{"formula": "Ga6P2As3Sb", "sg": "P3m1, trigonal", "xc": "GGA-PBEsol", "remark": "without LO-TO splitting", "maximum zone-center phonon frequency (no LO-TO splitting) [cm⁻¹]": 355}